Computed values

TiAgAl3 (space group P3m1, #156), under an applied pressure of 5 GPa
functional: r2SCAN
density of states within about 0.2 eV of the Fermi level: 0.562 states/eV per atom

YNiAl3 (space group Pnma)
functional: rVV10
density of states within about 0.4 eV of the Fermi level: 0.454 states/eV per atom

Mg2TiHg (space group P4/mmm, #123)
functional: r2SCAN
bulk modulus: 75 GPa

NaAgTa2N4 (space group P1, #1)
functional: PBEsol
remark: doubtful: it relaxed to a cell whose proportions differ from the given one's by over 8%
energy of formation: -0.70 eV/atom